DFT results

PW91 predicts that a (11-20) slab of Ca1 Cl1 H1 (space group P6₃/mmc, no. 194) (5.8 Å thick layer) has an E_vac − E_CBM of 1.43 eV.
PBEsol predicts that Al3 Cu2 (space group C2/m, no. 12) has a formation energy per atom of -0.12 eV per atom.
PET-OMat-S (machine-learned potential) predicts that Ag1 Au1 Co1 Ga1 (space group P4mm, no. 99) has a lowest zone-centre optic mode frequency (negative when imaginary) of 78.73 1/cm.
r2SCAN+D3(BJ) predicts that a two-dimensional (2D) nanosheet of B1 N1 has an E_vac − E_CBM of 0.81 eV.
r2SCAN+D3(BJ)-ATM predicts that sulfur substituting for nitrogen in In3 N1 P2 (space group P3m1, no. 156) (1-in-4 replacement) has a ΔE_sub of -2.51 eV.
PBE0@PBE gives a (010) slab of Ga1 N2 O1 P1 (space group Cm, no. 8) (8.8 Å thick layer) an IP of 8.53 eV.
rVV10 gives As1 Ba2 Bi3 Pd4 (space group I4mm, no. 107) a near-Fermi-level density of states (DOS, window half-width ≈ 0.4 eV) of 0.586 states/eV per atom.
LDA gives antimony substituting for tellurium (next to 3 Mo) in Mo1 Te4 Ti1 (space group P-6m2, no. 187) (1-in-16 replacement) (remark: doubtful: it includes the strain energy of another functional's geometry) a ΔE_sub of 1.04 eV.
PBE predicts that the (100) surface of Ga3Al2P3As2 (space group Imm2) (3.9 Å film) has an E_vac − E_CBM of 3.49 eV.
r2SCAN+rVV10 predicts that Al6 As1 P2 Sb3 (space group Cm, no. 8) (remark: doubtful: it includes the strain energy of another functional's geometry) has a formation energy per atom of -0.38 eV per atom.
PBE gives magnesium substituting for aluminum (4-fold site) in Al2 N1 P1 (space group R3m, no. 160) (1-in-14 replacement) (remark: doubtful: the moment doesn't fit the electron count, so bands are partly filled on this k-mesh) a net magnetic moment of the simulation cell (spin only) of 0.629 Bohr magnetons and a largest on-site spin moment of 0.056 Bohr magnetons.
PBEsol predicts that a (100) slab of Al1 Ga2 P3 (space group I-4m2, no. 119) (7.7 Å thick layer) has an IP of 5.50 eV.